- w-aluminum nitride, O-O pair (ON–ON), charge -1, spin 1/2, about C1 symmetry, nucleus: Al with 4 N at 1.85 to 1.90 Å, 5.32 Å from the atom with the most spin: DD-PBE0 on HSE06 geometries (remark: this charge is never the stable one; the isotropic part lacks core polarization) ²⁷Al Fermi contact coupling A_iso 28.5 MHz, axial part b of the aluminum-27 hyperfine interaction (A∥ = A_iso + 2b) 1.38 MHz
- corundum (aluminum oxide), Tc-on-Al substitution (TcAl), charge +3, spin 1/2, about C1 symmetry, nucleus: Al with 6 O at 1.79 to 2.11 Å, 2.91 Å from the atom with the most spin: PBEsol on HSE06 geometries (remark: the isotropic part lacks core polarization) ²⁷Al Fermi contact coupling A_iso 22.8 MHz, axial part b of the aluminum-27 hyperfine interaction (A∥ = A_iso + 2b) 1.90 MHz